{"formula": "Mo substituting for Cu at the (112)[1-10] symmetric tilt grain boundary in θ-CuAl2", "case": "1.21 solute atoms per nm²", "xc": "RPBE", "remark": "not checked against measurements; may include another fault beside the boundary; a lower structure may exist", "segregation energy from the same sort of site in bulk CuAl2 (negative if bound) at the most stable site [eV]": -0.84}